Calculated properties

When the reaction Mo(PhEt)* + H2 → MoH(PhEt·H)* on amorphous WO3 with 4.1 OH per nm² (a model of tungsten's native oxide), carrying the product of Mo(PhEt)2 → Mo(PhEt)* + PhEt (cell footprint 1.46 nm², gas pressure set to 10 Pa) is calculated with transition-state theory on HSE06-D3(BJ)//r²SCAN+rVV10 (remark: not checked against measurements; a higher saddle may lie on the way; a lower path may exist; one patch of a glass that a learned potential made; the precursor's own reaction is doubtful; the product can fall back, so it assumes a further step that takes 1 s; with estimated vibrations), the log₁₀ of the net reaction rate per surface site (s⁻¹) at 150 °C, side reactions ignored is -13.5, the log₁₀ of the net reaction rate per surface site (s⁻¹) at 250 °C, side reactions ignored is -12.9, the log₁₀ of the net reaction rate per surface site (s⁻¹) at 350 °C, side reactions ignored is -12.5 and the log₁₀ of the net reaction rate per surface site (s⁻¹) at 450 °C, side reactions ignored is -12.1.
We ran transition-state theory on r²SCAN+rVV10 on the reaction Mo(NMe2)4 → Mo(NMe2)3* + NMe2* (Mo(NMe2)4 = tetrakis(dimethylamido)molybdenum) at a full inhibitor layer of butanethiol (bound by BuSH → C4H9S* + ½ H2; 6.1 per nm²), less one molecule per cell, on bare W(110) slab (cell footprint 1.48 nm², gas pressure set to 10 Pa) (remark: not checked against measurements; from a constrained structure, not a true saddle; its electronic state is in doubt; the final products' energy is unknown; the reference layer relaxed to a lower form; with estimated vibrations) and found that its log₁₀ of the net reaction rate per surface site (s⁻¹) at 150 °C, side reactions ignored is -83.5, its log₁₀ of the net reaction rate per surface site (s⁻¹) at 250 °C, side reactions ignored is -68.7 and its log₁₀ of the net reaction rate per surface site (s⁻¹) at 350 °C, side reactions ignored is -58.7.
When the reaction C5H7O2* + H2O → Hacac + OH* at a full inhibitor layer of acetylacetone (enol) (bound by Hacac + OH* → C5H7O2* + H2O; 3.3 per nm²) on amorphous HfO2 with 6.7 OH per nm² (1.19 nm² cell, gas at 10 Pa) is calculated with transition-state theory on optB88-vdW//r²SCAN+rVV10 (remark: r2SCAN+rVV10 missed its lab check on layers' densities and losses; a lower path may exist; one patch of a glass that a learned potential made; the loss may only thin the layer; the saddle may be that of another motion), the log₁₀ of the net reaction rate per surface site (s⁻¹) at 150 °C, side reactions ignored is -12.7, the log₁₀ of the net reaction rate per surface site (s⁻¹) at 250 °C, side reactions ignored is -10.1, the log₁₀ of the net reaction rate per surface site (s⁻¹) at 350 °C, side reactions ignored is -8.3 and the log₁₀ of the net reaction rate per surface site (s⁻¹) at 450 °C, side reactions ignored is -7.0.
When the reaction C4H9S* → C4H8 + SH* at a full inhibitor layer of butanethiol (bound by BuSH → C4H9S* + ½ H2; 5.9 per nm²) on bare Cu(100) slab (1.01 nm² periodic slab model) is calculated with transition-state theory on rev-vdW-DF2//r²SCAN+rVV10 (remark: r2SCAN+rVV10 missed its lab check on layers' densities and losses; the loss may only thin the layer; with estimated vibrations), the log₁₀ of the net reaction rate per surface site (s⁻¹) at 150 °C, side reactions ignored is -4.0, the log₁₀ of the net reaction rate per surface site (s⁻¹) at 250 °C, side reactions ignored is -0.6, the log₁₀ of the net reaction rate per surface site (s⁻¹) at 350 °C, side reactions ignored is 1.6 and the log₁₀ of the net reaction rate per surface site (s⁻¹) at 450 °C, side reactions ignored is 3.3.
When the reaction Ru(tmm)(CO)3 → Ru(tmm)(CO)2* + CO (Ru(tmm)(CO)3 = tricarbonyl(trimethylenemethane)ruthenium) at a full inhibitor layer of octylphosphonic acid (bound by OctPO3H2 + OH* → PC8H18O3* + H2O; 4.1 per nm²) on amorphous SiO2 with 4.1 OH per 100 Å² of surface (cell footprint 1.45 nm², gas pressure set to 10 Pa) is calculated with transition-state theory on r²SCAN+rVV10 (remark: not checked against measurements; from a constrained structure, not a true saddle; one patch of a glass that a learned potential made; the final products' energy is unknown; the slab has a lower form; with estimated vibrations), the log₁₀ of the net reaction rate per surface site (s⁻¹) at 150 °C, side reactions ignored is -71.0, the log₁₀ of the net reaction rate per surface site (s⁻¹) at 250 °C, side reactions ignored is -57.7 and the log₁₀ of the net reaction rate per surface site (s⁻¹) at 350 °C, side reactions ignored is -48.7.
When the reaction C4H10O3P* → C4H10O2P* + O* at a full inhibitor layer of butylphosphonic acid (bound by BuPO3H2 → PC4H10O3* + ½ H2; 5.4 per nm²) on bare Co(0001) slab (1.47 nm² periodic slab model) is calculated with transition-state theory on rev-vdW-DF2//r²SCAN+rVV10 (remark: r2SCAN+rVV10 missed its lab check on layers' densities and losses; faster ways of decomposing weren't searched; the product can fall back, so it assumes a further step that takes 1 s; the products may lie far above their lowest places; with estimated vibrations), the log₁₀ of the net reaction rate per surface site (s⁻¹) at 150 °C, side reactions ignored is -16.0, the log₁₀ of the net reaction rate per surface site (s⁻¹) at 250 °C, side reactions ignored is -13.0, the log₁₀ of the net reaction rate per surface site (s⁻¹) at 350 °C, side reactions ignored is -10.9 and the log₁₀ of the net reaction rate per surface site (s⁻¹) at 450 °C, side reactions ignored is -9.4.
We ran transition-state theory on r²SCAN+rVV10 on the reaction RuO4 → RuO3* + O* at a full inhibitor layer of iodoethane (bound by EtI → C2H5* + I*; 1.7 per nm²), less one molecule per cell, on pristine TiN(100) (cell footprint 1.78 nm², gas pressure set to 10 Pa) (remark: not checked against measurements; from a constrained structure, not a true saddle; its electronic state is in doubt; no saddle was found; other bonds change too; with estimated vibrations) and found that its log₁₀ of the net reaction rate per surface site (s⁻¹) at 150 °C, side reactions ignored is 4.3, its log₁₀ of the net reaction rate per surface site (s⁻¹) at 250 °C, side reactions ignored is 4.3 and its log₁₀ of the net reaction rate per surface site (s⁻¹) at 350 °C, side reactions ignored is 4.2.
We ran transition-state theory on rev-vdW-DF2//r²SCAN+rVV10 on the reaction MoOF3* + H2 → MoHF3(OH)* on a-MoO3 (4.1 OH nm⁻²), modelling the native oxide of molybdenum, bearing the surface product of O-H* + MoOF4 → O-MoOF3* + HF (cell footprint 1.46 nm², gas pressure set to 10 Pa) (remark: not checked against measurements; from a constrained structure, not a true saddle; one patch of a glass that a learned potential made; the precursor's own reaction is doubtful; the product can fall back, so it assumes a further step that takes 1 s; with estimated vibrations) and found that its log₁₀ of the net reaction rate per surface site (s⁻¹) at 150 °C, side reactions ignored is -23.6, its log₁₀ of the net reaction rate per surface site (s⁻¹) at 250 °C, side reactions ignored is -21.0, its log₁₀ of the net reaction rate per surface site (s⁻¹) at 350 °C, side reactions ignored is -19.3 and its log₁₀ of the net reaction rate per surface site (s⁻¹) at 450 °C, side reactions ignored is -18.0.
We ran transition-state theory on optB88-vdW//r²SCAN+rVV10 on the reaction [C3H4F3S]* + HfCl4 → Cl* + [C3H4F3S]HfCl3 at a full inhibitor layer of CF3C2H4SH (bound by CF3C2H4SH → C3H4SF3* + ½ H2; 5.7 per nm²) on bare Ru(0001) (1.57 nm² cell, gas at 10 Pa) (remark: not checked against measurements; an inhibitor lifts off the surface, over an unknown barrier; from a constrained structure, not a true saddle; includes a rearrangement of the surface; the top may be a constrained point on the way into the layer; with estimated vibrations) and found that its log₁₀ of the net reaction rate per surface site (s⁻¹) at 150 °C, side reactions ignored is -25.2, its log₁₀ of the net reaction rate per surface site (s⁻¹) at 250 °C, side reactions ignored is -20.4 and its log₁₀ of the net reaction rate per surface site (s⁻¹) at 350 °C, side reactions ignored is -17.2.
We ran transition-state theory on optB88-vdW//r²SCAN+rVV10 on the reaction C3H9Si* → CH3* + C2H6Si* at a full inhibitor layer of (diethylamino)trimethylsilane (bound by SiMe3(NEt2) → C4H10N* + SiC3H9*; 1.3 per nm²) on bare Mo(110) slab (1.54 nm² periodic slab model) (remark: r2SCAN+rVV10 missed its lab check on layers' densities and losses; faster ways of decomposing weren't searched; the product can fall back, so it assumes a further step that takes 1 s; the products may lie far above their lowest places; with estimated vibrations) and found that its log₁₀ of the net reaction rate per surface site (s⁻¹) at 150 °C, side reactions ignored is -0.5, its log₁₀ of the net reaction rate per surface site (s⁻¹) at 250 °C, side reactions ignored is -0.5, its log₁₀ of the net reaction rate per surface site (s⁻¹) at 350 °C, side reactions ignored is -0.5 and its log₁₀ of the net reaction rate per surface site (s⁻¹) at 450 °C, side reactions ignored is -0.5.